First-principles data

At the PBEsol ΔSCF on r2SCAN+rVV10 geometries level, a surface Hf atom (bonded to 5 O and N, and to O of the adsorbate; 1.3 Å below the adsorbate-free surface's top heavy atom) beside intact adsorbed acetic acid on amino-functionalized (001) facet of monoclinic-phase HfO₂, carrying 3.8 NH₂ bridges and 3.8 OH bridges per nm² (coverage 0.95 per nm²) (remark: its lab check passed, but had no case like this; the surface is metastable, as it has a lower form; its calibration, in a metal, may not carry over; at best metastable, as a reacted form is lower; a bond of the surface opens; less sure for a transition metal in a compound) shows an EB(Hf 4f7/2) (adsorbate-free surface E_vac = 0, calibrated to one experimental line) of 20.33 eV.